* Ta(HCl)(NH$_{2}$)Cl$_{3}$ on N-terminated ε-TaN(10$\bar{1}$1): rev-vdW-DF2 internal Ta-N bond length of the adsorbate 2.16 angstrom, largest N-H bond length inside the adsorbate 1.03 angstrom